Within LAK on r2SCAN geometries, an In atom (neighbours O at 2.05, 2.12, 2.16 and 2.24 Å; nearest metal Ga at 2.98 Å; 1.83 Å from the defect) with the most spin in its sphere at an O vacancy (charge +1; the missing O was bonded to 3 In; nearest metals In at 1.8 Å, In at 2.0 Å, In at 2.2 Å, Zn at 3.2 Å and Zn at 3.4 Å) in a-InGaZnO4 at a low density of 4.75 g/cm³ (remark: a learned potential made the glass; this form is never the stable one in HSE06) is found to have a net s spin on the atom (in its PAW sphere) of 0.082 electrons, a net p spin on the atom (in its PAW sphere) of 0.085 electrons and a net d spin on the atom (in its PAW sphere) of 0.003 electrons.